First-principles data

Calculations on a bilayer of BiTeBr (Br-Bi-Te from the bottom) on BiTeBr (Te-Bi-Br from the bottom) in AbC AcB stacking (sites lettered from the bottom, anions in capitals) with rev-vdW-DF2 (remark: not checked against measurements; sensitive to the choice of valence shells) yield a vertical distance between the nearest atomic planes of adjacent layers of 2.942 angstrom.
Calculations on a bilayer of GaSe-type GaInTe2 (Te-In-Ga-Te from the bottom) on GaSe-type GaInTe2 (Te-Ga-In-Te from the bottom) in AbbA BccB stacking (atomic planes listed from the bottom, A/B/C for anions and a/b/c for cations) with optB86b-vdW (remark: not checked against measurements; sensitive to the choice of valence shells) yield a vertical distance between the nearest atomic planes of adjacent layers of 3.293 angstrom.